Computed values

Sr2(CN2)F2 in P-3m1, (0001) surface
functional: band alignment in G0W0 (on r2SCAN's bands)
E_vac − E_VBM at the G0W0 level: 7.06 eV
depth of the G0W0 quasiparticle conduction band edge below the vacuum level: 0.63 eV

Hg3Cd4O6(OH)Cl(001) surface in P2/m
functional: band alignment in G0W0 (on r2SCAN's bands)
remark: the crystal distorts in a learned potential
E_vac − E_VBM at the G0W0 level: 7.44 eV
G0W0 electron affinity of the most stable surface: 5.03 eV

LiGeSeS(100) surface in P-1, against: water
functional: band alignment in G0W0 (on r2SCAN's bands)
E_vac − E_VBM at the G0W0 level: 6.14 eV
depth of the G0W0 quasiparticle conduction band edge below the vacuum level: 3.28 eV
conduction-band margin for H₂ generation at pH 7 from one-shot GW: 0.75 eV
hole driving force for water oxidation (G0W0, pH 7): 0.89 eV
limiting overpotential available for splitting neutral water at the most stable facet from one-shot GW: 0.75 eV

Li2TiCl6(0001) surface in R-3
functional: band alignment in G0W0 (on r2SCAN's bands)
E_vac − E_VBM at the G0W0 level: 9.57 eV
depth of the G0W0 quasiparticle conduction band edge below the vacuum level: 5.15 eV

BiScO4(100) surface in I41md
functional: band alignment in G0W0 (on r2SCAN's bands)
E_vac − E_VBM at the G0W0 level: 8.74 eV
G0W0 electron affinity of the most stable surface: 7.20 eV

AgIn5Te4Se4(001) surface in P-42m
functional: band alignment in G0W0 (on r2SCAN's bands)
E_vac − E_VBM at the G0W0 level: 5.78 eV
G0W0 electron affinity of the most stable surface: 4.84 eV

Tl2HgCdInTa3O14(010) surface in C2/c
functional: band alignment in G0W0 (on r2SCAN's bands)
remark: from the mean of two faces 0.6 eV apart; a learned potential puts a cut that couldn't be used 0.15 J/m² lower
E_vac − E_VBM at the G0W0 level: 8.54 eV
G0W0 electron affinity of the most stable surface: 6.04 eV

CsSi(110) surface in P42/nmc
functional: band alignment in G0W0 (on r2SCAN's bands)
E_vac − E_VBM at the G0W0 level: 2.98 eV
G0W0 electron affinity of the most stable surface: 0.34 eV

RaTe(110) surface in Pm-3m
functional: band alignment in G0W0 (on r2SCAN's bands)
remark: about 0.4 eV less on a face of like energy
E_vac − E_VBM at the G0W0 level: 4.89 eV
G0W0 electron affinity of the most stable surface: 2.55 eV

InO(101) surface in I4/mmm
functional: band alignment in G0W0 (on r2SCAN's bands)
E_vac − E_VBM at the G0W0 level: 6.10 eV
G0W0 electron affinity of the most stable surface: 4.29 eV

Hg2Ta2O7 pyrochlore(211) surface
functional: band alignment in G0W0 (on r2SCAN's bands)
remark: a learned potential puts a cut that couldn't be used 0.35 J/m² lower
E_vac − E_VBM at the G0W0 level: 7.63 eV

Bi2GeS4(0001) surface in R-3m
functional: band alignment in G0W0 (on r2SCAN's bands)
E_vac − E_VBM at the G0W0 level: 6.58 eV
G0W0 electron affinity of the most stable surface: 5.36 eV

BaSr(TeO3)2(001) surface in P21
functional: band alignment in G0W0 (on r2SCAN's bands)
E_vac − E_VBM at the G0W0 level: 6.92 eV
depth of the G0W0 quasiparticle conduction band edge below the vacuum level: 0.94 eV

InNbO3(0001) surface in R-3
functional: band alignment in G0W0 (on r2SCAN's bands)
E_vac − E_VBM at the G0W0 level: 4.98 eV
G0W0 electron affinity of the most stable surface: 3.34 eV

BiSc2SbO8(21-1) surface in P2/c
functional: band alignment in G0W0 (on r2SCAN's bands)
remark: about 2.1 eV less on a face of like energy
E_vac − E_VBM at the G0W0 level: 8.92 eV
G0W0 electron affinity of the most stable surface: 5.46 eV

Ta2W2O11 in R-3m, (0001) surface
functional: band alignment in G0W0 (on r2SCAN's bands)
E_vac − E_VBM at the G0W0 level: 10.31 eV
G0W0 electron affinity of the most stable surface: 5.50 eV

LiAsTeO6 in P42nm, (100) surface
functional: band alignment in G0W0 (on r2SCAN's bands)
E_vac − E_VBM at the G0W0 level: 10.02 eV
depth of the G0W0 quasiparticle conduction band edge below the vacuum level: 6.66 eV

PbGeTeO6(0001) surface in P312
functional: band alignment in G0W0 (on r2SCAN's bands)
E_vac − E_VBM at the G0W0 level: 6.67 eV
G0W0 electron affinity of the most stable surface: 2.39 eV

CsNdTe2 in P63/mmc, (0001) surface
functional: band alignment in G0W0 (on r2SCAN's bands)
remark: about 2.3 eV more on a face of like energy; 4f levels left out
E_vac − E_VBM at the G0W0 level: 2.77 eV
G0W0 electron affinity of the most stable surface: 0.23 eV

TlGa5O8F2(001) surface in C2/m
functional: band alignment in G0W0 (on r2SCAN's bands)
E_vac − E_VBM at the G0W0 level: 11.02 eV
G0W0 electron affinity of the most stable surface: 8.33 eV

V2W2MoO14(001) surface in Pmmn
functional: band alignment in G0W0 (on r2SCAN's bands)
remark: the crystal distorts in a learned potential
E_vac − E_VBM at the G0W0 level: 8.71 eV
G0W0 electron affinity of the most stable surface: 6.87 eV

CsTaWN4(0001) surface in R-3m
functional: band alignment in G0W0 (on r2SCAN's bands)
E_vac − E_VBM at the G0W0 level: 4.28 eV
depth of the G0W0 quasiparticle conduction band edge below the vacuum level: 1.19 eV

Na3Pr2YO6(001) surface in C2/c
functional: band alignment in G0W0 (on r2SCAN's bands)
remark: 4f levels left out
E_vac − E_VBM at the G0W0 level: 5.84 eV
depth of the G0W0 quasiparticle conduction band edge below the vacuum level: -0.39 eV
energy barrier for hole injection from silicon at the most stable face in one-shot GW: -0.10 eV
G₀W₀ limiting barrier height for carriers from silicon: -0.10 eV
electron barrier height Φe from silicon at the most stable surface calculated with G0W0: 5.01 eV

Na3BiO4(10-1) surface in P2/c, against: water
functional: band alignment in G0W0 (on r2SCAN's bands)
E_vac − E_VBM at the G0W0 level: 6.82 eV
depth of the G0W0 quasiparticle conduction band edge below the vacuum level: 3.53 eV
conduction-band margin for H₂ generation at pH 7 from one-shot GW: 0.49 eV
hole driving force for water oxidation (G0W0, pH 7): 1.57 eV
limiting overpotential available for splitting neutral water at the most stable facet from one-shot GW: 0.49 eV